Formula; System; Theory; Remark; Result
Σ19 (116)[1-10] symmetric tilt grain boundary in rock-salt MgO; -; HSE; not checked against measurements; work of separation 1.03 J/m²
Σ73 (830)[001] symmetric tilt grain boundary in fcc Al; -; RPBE; not checked against measurements; work of separation 1.37 J/m²
Σ7 (111) twist grain boundary in fcc Ir; -; r²SCAN; not checked against measurements; work of separation 4.19 J/m²
two hcp ruthenium(0001) electrodes joined by 3.5 oxygen atoms per square nanometre; lower layer first, close-packed rows parallel; r²SCAN; "this method missed its lab check; an idealized interface; the parted faces rebuild"; work of separation (at the weakest cut) 4.27 J/m²
W grain boundary (bcc, Σ17, symmetric tilt, plane (334), axis [1-10]); -; RPBE; not checked against measurements; work of separation 4.46 J/m²
the Σ17 (223)[1-10] symmetric tilt grain boundary in diamond-cubic Si; -; HSE; "not checked against measurements; a lower structure may exist; the cut leaves faces that lie above the crystal's plain ones; may depend on the cell's size"; work of separation 2.76 J/m²
the (21-32) twin boundary in WC-type TaN; -; RPBE; "not checked against measurements; the cut leaves faces that lie above the crystal's plain ones"; work of separation 3.15 J/m²
the (201) twin boundary in monoclinic HfO2; -; HSE; "not checked against measurements; the cut leaves faces that lie above the crystal's plain ones"; work of separation 2.47 J/m²